DFT-LDA gives In substituting for Ga (next to 4 As) in Ga3Al3P4As2 (P-4m2) (1 in 12) (remark: doubtful: it includes the strain energy of another functional's geometry) a substitution energy E_sub of 0.48 eV.

optB88-vdW predicts that Rb substituting for Sr in double perovskite Sr2AlTaO6 (Fm-3m) (1 in 8) (remark: doubtful: it includes the strain energy of another functional's geometry) has a substitution energy E_sub of 4.85 eV.

PET-OMAD-S (machine-learned potential) gives substitutional Hf on the Ca site in Sn₄Cu₃MgCa₂ (C222) (1 in every 6 substituted) a substitution energy E_sub of 1.84 eV.

PET-OMat-S (machine-learned potential) gives Pb substituting for Lu in fergusonite LuNbO4 (C2/c) (1 in 4) a substitution energy E_sub of 7.87 eV.